Computed values

1. bare W(110) versus amorphous Si3N4 with 4.3 NH2 and 4.3 NH per nm², initial uptake of tetrakis(dimethylamido)hafnium after the inhibitor 1,2,4-triazole (100 Pa; a full layer wherever it stays), precursor at 10 Pa: transition-state theory on r2SCAN+rVV10 (no better than guessing on published processes) (remark: this method missed its lab check on sticking probabilities; first steps on ideal surfaces, not a film's selectivity; one patch of a glass that a learned potential made; the slab has a lower form; this approach missed its lab check on selectivity; uptake on W(110) may be too high) log10(R_W(110)/R_Si3N4) for uptake at 150 °C 0.8, log10(R_W(110)/R_Si3N4) for uptake at 250 °C 2.1, log10(R_W(110)/R_Si3N4) for uptake at 350 °C 1.9